DFT-PBEsol predicts that Pd3ZnIn2 (P-3m1) has an atomic volume of 16.1 Å^3/atom.

a calculation of effective masses (r²SCAN on HSE06+D3's structure, without spin-orbit coupling) gives hexagonal CdHSBr (P63mc) a minimum eigenvalue of the hole effective-mass tensor of 1.03 m0, an effective hole mass m_h* along the direction of largest mass of 1.90 m0, a vertical energy spacing from the valence band edge to the next band below of 0.31 eV, a minimum CB to CB+1 separation ΔE_min around the CBM of 1.12 eV and a minimum splitting between the top two valence bands near the VBM of 0.00 eV.